DFT results

compound; space group; system; functional; hole conductivity effective mass (directional harmonic mean) [m0]
trigonal copper iodide; P-3m1; nanosheet, 2 layers; rVV10; 0.512